First-principles data

polar orthorhombic (Pca21) HfO2 with Sc on 6.25% of the cation sites and P on 6.25% of the cation sites (stress-free, one quasi-random Hf28Sc2P2O64 cell, single domain, axis 1 the long one and 3 along the polarization as counted from fluorite) was studied in DFT (LDA) (remark: not checked against measurements), where its elastic constant C44 equals 70 GPa, its elastic constant C55 equals 63 GPa and its elastic constant C66 equals 95 GPa.
Ce-doped polar orthorhombic HfO2 (Pca2₁) with Ce on 12.5% of cation sites ((001) film, -2% biaxial strain, Hf28Ce4O64 SQS cell, single domain, axis 1 = long axis, axis 3 ∥ P (fluorite reference)) was studied in DFT-r2SCAN (remark: not checked against measurements), where its elastic constant C44 equals 94 GPa, its elastic constant C55 equals 93 GPa and its elastic constant C66 equals 137 GPa.